First-principles data

Crystal & Symmetry & Case & Functional & Remark & Result \\
\hline
MgYAuAg & - & (110) film, about 7 Å thick & WC & - & near-Fermi-level density of states (DOS, window half-width ≈ 0.2 eV) 0.628 states/eV per atom \\
MoRh2Al & P4/mmm & (110) surface, 9.9 Å film & vdW-DF-cx & - & near-Fermi-level density of states (DOS, window half-width ≈ 0.2 eV) 0.800 states/eV per atom \\
VNi & P4/mmm & (110) surface, 5.3 Å film & LDA & - & near-Fermi-level density of states (DOS, window half-width ≈ 0.2 eV) 1.121 states/eV per atom \\
L12 MgPt$_3$ (1 1 1) surface & - & film thickness 11.3 Å & SCAN+rVV10 & - & near-Fermi-level density of states (DOS, window half-width ≈ 0.2 eV) 0.775 states/eV per atom \\
Nb$_4$InC$_2$P (11$\bar{2}$0) surface & P$\bar{6}$m2, hexagonal & film thickness 8.0 Å & HSEsol & - & near-Fermi-level density of states (DOS, window half-width ≈ 0.2 eV) 0.449 states/eV per atom \\
TiTaNb$_3$ & C2/m, monoclinic & - & HSE06 & - & near-Fermi-level density of states (DOS, window half-width ≈ 0.2 eV) 1.129 states/eV per atom \\
V$_{11}$Ru (0 0 1) surface & Immm, orthorhombic & film thickness 6.2 Å & HSE06 & - & near-Fermi-level density of states (DOS, window half-width ≈ 0.2 eV) 0.928 states/eV per atom \\
V$_3$PtN (1 0 0) surface & C2/m, monoclinic & film thickness 4.4 Å & HSE06 & - & near-Fermi-level density of states (DOS, window half-width ≈ 0.2 eV) 0.507 states/eV per atom \\
Ir$_2$Cu$_3$ (10$\bar{1}$1) surface & R$\bar{3}$m, rhombohedral & film thickness 9.2 Å & r2SCAN+SOC & - & near-Fermi-level density of states (DOS, window half-width ≈ 0.2 eV) 0.764 states/eV per atom \\
GaAl$_2$C (10$\bar{1}$0) surface & P6$_3$/mmc, hexagonal & film thickness 10.6 Å & LDA & - & near-Fermi-level density of states (DOS, window half-width ≈ 0.2 eV) 0.180 states/eV per atom \\
V$_2$Ni$_{13}$ (1 0 0) surface & P$\bar{1}$, triclinic & film thickness 8.5 Å & LDA & - & near-Fermi-level density of states (DOS, window half-width ≈ 0.2 eV) 1.388 states/eV per atom \\
MgSnP & - & (10$\bar{1}$1) surface slab, slab thickness of about 8 Å, indexed in the ordered cell, Sn atoms nearest the surface replaced with Ge & LDA & - & near-Fermi-level density of states (DOS, window half-width ≈ 0.2 eV) 0.450 states/eV per atom \\
Ag4In5 & - & (100) film, about 10 Å thick, with Au for the outermost In & HSE06 & doubtful: the cells may differ in a second way, such as a distortion that only some of them made, so their differences needn't come from the stated change & near-Fermi-level density of states (DOS, window half-width ≈ 0.2 eV) 0.354 states/eV per atom \\
V$_2$Ru & - & (0001) surface slab, ~13 Å slab cut parallel to the {111} planes of the cubic parent structure & HSE06 & - & near-Fermi-level density of states (DOS, window half-width ≈ 0.2 eV) 0.516 states/eV per atom \\
VHf$_2$TaC$_4$ (11$\bar{2}$0) surface & R$\bar{3}$m, rhombohedral & film thickness 4.7 Å & PBEsol & - & near-Fermi-level density of states (DOS, window half-width ≈ 0.2 eV) 0.529 states/eV per atom \\
Ta$_2$Al & - & (101) surface slab, ~10 Å thick & v2-sregTM & - & near-Fermi-level density of states (DOS, window half-width ≈ 0.2 eV) 0.811 states/eV per atom \\
monoclinic tungsten diphosphide (0 1 0) surface & - & film thickness 4.7 Å & SOGGA & - & near-Fermi-level density of states (DOS, window half-width ≈ 0.2 eV) 0.583 states/eV per atom \\
Y$_4$CuIn (0 1 0) surface & P2$_1$/m, monoclinic & film thickness 7.0 Å & HSE06 & - & near-Fermi-level density of states (DOS, window half-width ≈ 0.2 eV) 0.787 states/eV per atom \\
UHg2 & P6/mmm & (11-20) surface, 12.7 Å film & LDA & - & near-Fermi-level density of states (DOS, window half-width ≈ 0.2 eV) 2.122 states/eV per atom; spin polarization ratio near the Fermi energy 63.03 %; maximum site-projected spin moment 2.539 Bohr magnetons \\
ScPt$_2$In (1 1 0) surface & P4/mmm, tetragonal & film thickness 7.3 Å & r2SCAN+SOC & - & near-Fermi-level density of states (DOS, window half-width ≈ 0.2 eV) 0.355 states/eV per atom \\
TaWMo$_2$ & P4/mmm, tetragonal & - & LDA & - & near-Fermi-level density of states (DOS, window half-width ≈ 0.2 eV) 0.477 states/eV per atom; mean Fermi speed 7.106 10⁵ m/s \\
YSc$_2$Al (1 1 0) surface & P4mm, tetragonal & film thickness 11.7 Å & WC & - & near-Fermi-level density of states (DOS, window half-width ≈ 0.2 eV) 1.431 states/eV per atom \\
Ta$_2$W$_5$ (0001) surface & R$\bar{3}$m, rhombohedral & film thickness 19.3 Å & r2SCAN+SOC & - & near-Fermi-level density of states (DOS, window half-width ≈ 0.2 eV) 0.556 states/eV per atom \\
LaPd$_2$Ga (10$\bar{1}$0) surface & P6$_3$/mmc, hexagonal & film thickness 7.6 Å & PBEsol & doubtful & near-Fermi-level density of states (DOS, window half-width ≈ 0.2 eV) 0.633 states/eV per atom \\
Au$_8$InSn$_2$ (0 0 1) surface & C2/m, monoclinic & film thickness 12.9 Å & PBEsol & - & near-Fermi-level density of states (DOS, window half-width ≈ 0.2 eV) 0.296 states/eV per atom \\
PdAsO$_4$ (1 1 0) surface & I4$_1$md, tetragonal & film thickness 9.2 Å & TASK & - & near-Fermi-level density of states (DOS, window half-width ≈ 0.2 eV) 0.360 states/eV per atom \\
MgSc$_6$Ir$_5$ (0 0 1) surface & Immm, orthorhombic & film thickness 6.9 Å & HSE06 & - & near-Fermi-level density of states (DOS, window half-width ≈ 0.2 eV) 0.595 states/eV per atom \\
Pd$_4$AgO$_8$ (1 1 0) surface & C2/m, monoclinic & film thickness 5.2 Å & PBEsol & - & near-Fermi-level density of states (DOS, window half-width ≈ 0.2 eV) 0.609 states/eV per atom \\
Mn$_2$Pt$_6$Ni (0 1 0) surface & Fmmm, orthorhombic & film thickness 11.3 Å & SOGGA & not the ground state & near-Fermi-level density of states (DOS, window half-width ≈ 0.2 eV) 1.113 states/eV per atom; spin polarization ratio near the Fermi energy 28.77 %; maximum site-projected spin moment 3.295 Bohr magnetons \\
Fe$_3$Ir (1 0 0) surface & Pmmn, orthorhombic & film thickness 6.0 Å & HSE06 & doubtful & near-Fermi-level density of states (DOS, window half-width ≈ 0.2 eV) 0.341 states/eV per atom \\
MgLu$_2$Ge$_2$ (1 0 0) surface & P4/mbm, tetragonal & film thickness 14.1 Å & r2SCAN+SOC & - & near-Fermi-level density of states (DOS, window half-width ≈ 0.2 eV) 0.292 states/eV per atom \\
Y$_3$Cu$_2$ (1 0 0) surface & Cmmm, orthorhombic & film thickness 6.6 Å & optB88-vdW & - & near-Fermi-level density of states (DOS, window half-width ≈ 0.2 eV) 1.403 states/eV per atom \\